Simulation summary

Crystal  Case  Functional  Remark  Result
clean (110) surface of In0.5Ga0.5As  recoil ejection of In from the surface, PKA: In, 3 In-As bonds to the surface, depth 0.71 Å below the highest atom, polar angle 50° from the outward normal, random unblocked azimuth, 1.46 nm² cell, 0 K  r2SCAN  -  mean indium-arsenic bond length to the surface before the kick 2.60 angstrom; net atomic charge from Bader analysis of the In atom about to be kicked 0.72 e; pre-recoil average Bader net charge of the arsenic atoms bonded to it -0.68 e
a-In–Ga–Zn–O with cation ratio In:Ga:Zn = 1:1:2  O atom (neighbours Ga at 1.82 Å (which has 4 O), Ga at 1.86 Å (4 O), Zn at 2.03 Å (4 O)), defect-free quenched configuration #5, spectral broadening 1 eV, measured ZnO peak used as the energy calibration standard  r2SCAN with half a core hole  not checked against measurements; a learned potential made the glass  maximum cross-section σ_max of the 1st of 2 O K-edge absorption peaks 1.73 Mb; maximum cross-section σ_max of O K-edge absorption peak 2 of 2 0.46 Mb
bilayer van der Waals heterostructure of MgCl2 on SnS2 in the antiparallel AbC AcB configuration  bottom-up stacking notation, uppercase anions, strained into a commensurate 1×1 cell  rev-vdW-DF2  not checked against measurements  valence band edge Ev relative to the vacuum above the top surface -6.808 eV; EC − E_vac,top -5.321 eV
amorphous Ga-Zn oxide (Ga:Zn = 2:1)  Zn atom (bonded to 4 O; 3.68 Å from the defect) at interstitial H (charge +1; as a hydroxyl; nearest metals Zn at 2.3 Å, Ga at 2.4 Å, Zn at 2.5 Å, Ga at 2.7 Å and Ga at 3.2 Å)  r2SCAN  not checked against measurements; a learned potential made the glass; includes a lasting rearrangement of the glass; without the cell's charged background, about 0.2 eV higher per unit of positive charge; with the core hole its sign may differ  initial-state chemical shift of the Zn 1s binding energy from its mean in the defect-free film 0.55 eV; Zn 1s binding energy shift in the initial-state approximation, relative to the same atom without the defect -0.01 eV